Computed values

amorphous InGaZnO₄ generated with a cooling rate of 3 K/ps, H atom (neighbours Zn at 1.73 Å (which has 3 O), Ga at 1.78 Å (4 O); nearest O at 2.46 and 2.49 Å) at interstitial H (charge -1; as H on metal; nearest metals Zn at 1.7 Å, Ga at 1.8 Å, Ga at 3.0 Å, Zn at 3.3 Å and Ga at 3.3 Å); r²SCAN (remark: such values missed their lab check, which had only other elements; a learned potential made the glass; usually not the lowest form at this charge; includes a lasting rearrangement of the glass); quadrupole coupling C_Q of ²H 0.062 MHz; field-gradient asymmetry η 0.22
amorphous 3:1:2 indium-gallium-zinc oxide, H atom (of a hydroxyl; nearest O at 1.023 and 1.51 Å; its O has Zn at 1.94 Å (which has 4 O), In at 2.13 Å (4 O)) at interstitial H (charge -1; as a hydroxyl; nearest metals Zn at 2.5 Å, Ga at 2.6 Å, Zn at 2.6 Å, Zn at 2.6 Å and In at 2.7 Å); r²SCAN (remark: such values missed their lab check, which had only other elements; a learned potential made the glass; it may ionize in a larger cell; metals trap two of the electrons, and in HSE06 such forms are almost never as stable as charge +1; includes a lasting rearrangement of the glass); quadrupole coupling C_Q of ²H 0.144 MHz; field-gradient asymmetry η 0.13
amorphous 1:1:2 indium-gallium-zinc oxide, H atom (neighbours Zn at 1.69 Å (which has 4 O), Zn at 1.71 Å (3 O); nearest O at 2.67 and 2.69 Å) at an O vacancy holding two H (charge 0; as two H on metals; the missing O was bonded to 1 In and 3 Zn; nearest metals Zn at 1.8 Å, In at 2.1 Å, Zn at 2.1 Å, Zn at 2.6 Å and Zn at 3.5 Å); LAK on r2SCAN geometries (remark: such values missed their lab check, which had only other elements; a learned potential made the glass); quadrupole coupling C_Q of ²H 0.071 MHz; field-gradient asymmetry η 0.10
amorphous 4:2:3 indium-gallium-zinc oxide, H atom (neighbours Ga at 1.81 Å (which has 4 O), In at 1.84 Å (4 O); nearest O at 2.31 and 2.39 Å) at interstitial H (charge -1; as H on metal; nearest metals Ga at 1.8 Å, In at 1.8 Å, Zn at 2.5 Å, In at 2.8 Å and Ga at 2.8 Å); r²SCAN (remark: such values missed their lab check, which had only other elements; a learned potential made the glass; usually not the lowest form at this charge); quadrupole coupling C_Q of ²H 0.064 MHz; field-gradient asymmetry η 0.13